{"formula": "hydroxylated monoclinic HfO2(001) surface (7.6 bridging OH/nm²)", "case": "surface Hf atom (bonded to 6 O, and to Cl of the adsorbate; 1.1 Å below the adsorbate-free surface's top heavy atom) beside the adsorbed product of the step O-H* + AlCl3 → O-AlCl2* + HCl, surface coverage 0.95 nm⁻²", "xc": "PBEsol ΔSCF on r2SCAN+rVV10 geometries", "remark": "its lab check passed, but had no case like this; the product may have lower forms; less sure for a transition metal in a compound", "Hf 4f7/2 BE shift from the substrate signal [eV]": 0.02}